C2 BaTi2O5(10-1)/Fd-3m Ge(110) heterojunction by r²SCAN+rVV10 with HSE06 band edges => hole barrier from BaTi2O5 into Ge -3.17 eV, electron barrier from Ge into BaTi2O5 -0.270 eV
Pm-3m CsAu(110)/P21/c As2S3(010) heterojunction by r²SCAN+rVV10 with HSE06 band edges => hole barrier from CsAu into As2S3 1.65 eV, electron barrier from As2S3 into CsAu 0.0170 eV
Fm-3m LiF(100)/Fm-3m MgS(100) heterojunction, fit 2 by r²SCAN+rVV10 with HSE06 band edges => hole barrier from LiF into MgS -4.93 eV, electron barrier from MgS into LiF 3.08 eV
Pnma LaScO3(100)/F-43m BP(110) heterojunction by r²SCAN+rVV10 with HSE06 band edges => hole barrier from LaScO3 into BP -3.04 eV, electron barrier from BP into LaScO3 0.846 eV
I4/mmm Cs2HgO2(001) on Fm-3m Mg2Ge(110), fit 3 by r²SCAN+rVV10 with HSE06 band edges => hole barrier from Cs2HgO2 into Mg2Ge -0.111 eV, electron barrier from Mg2Ge into Cs2HgO2 2.88 eV
Fm-3m MgS(100)/Pna21 MgSiN2(010) heterojunction by r²SCAN+rVV10 with HSE06 band edges => hole barrier from MgS into MgSiN2 0.167 eV, electron barrier from MgSiN2 into MgS -1.59 eV
P-3m1 CaMg2As2(10-11)/Fm-3m RbF(100) heterojunction by r²SCAN+rVV10 with HSE06 band edges => hole barrier from CaMg2As2 into RbF 5.78 eV, electron barrier from RbF into CaMg2As2 -0.119 eV
I4/m Ba2CaWO6(101)/Pn-3m Cu2O(111) heterojunction by r²SCAN+rVV10 with HSE06 band edges => hole barrier from Ba2CaWO6 into Cu2O -1.11 eV, electron barrier from Cu2O into Ba2CaWO6 1.18 eV
Pm-3m KMnF3(100) on F-43m GaAs(100) by r²SCAN+rVV10 with HSE06 band edges => hole barrier from KMnF3 into GaAs -1.16 eV, electron barrier from GaAs into KMnF3 2.61 eV
P-3m1 Mg3Nb6O11(11-20)/I-42d CuGaS2(110) heterojunction by r²SCAN+rVV10 with HSE06 band edges => hole barrier from Mg3Nb6O11 into CuGaS2 0.128 eV, electron barrier from CuGaS2 into Mg3Nb6O11 -0.874 eV
I41/amd YPO4(110) on Fm-3m LaP(100) by r²SCAN+rVV10 with HSE06 band edges => hole barrier from YPO4 into LaP -4.55 eV, electron barrier from LaP into YPO4 3.25 eV
Pnna GeAsSe(001)/I-43d Bi4Ge3O12(100) heterojunction by r²SCAN+rVV10 with HSE06 band edges => hole barrier from GeAsSe into Bi4Ge3O12 1.30 eV, electron barrier from Bi4Ge3O12 into GeAsSe -1.01 eV
R-3m RbNdS2(0001)/Fm-3m BaF2(111) heterojunction by r²SCAN+rVV10 with HSE06 band edges (remark: 4f levels left out) => hole barrier from RbNdS2 into BaF2 5.44 eV, electron barrier from BaF2 into RbNdS2 -0.322 eV
R-3m RbSmS2(0001)/P63/mmc MoTe2(0001) heterojunction by r²SCAN+rVV10 with HSE06 band edges (remark: 4f levels left out) => hole barrier from RbSmS2 into MoTe2 0.709 eV, electron barrier from MoTe2 into RbSmS2 2.59 eV
P63mc InN(11-20) on P-3m1 MgBe2N2(10-11) by r²SCAN+rVV10 with HSE06 band edges => hole barrier from InN into MgBe2N2 -0.613 eV, electron barrier from MgBe2N2 into InN -5.36 eV
P-3m1 SnS2(0001)/Fm-3m SrO(100) heterojunction by r²SCAN+rVV10 with HSE06 band edges => hole barrier from SnS2 into SrO -1.25 eV, electron barrier from SrO into SnS2 -3.75 eV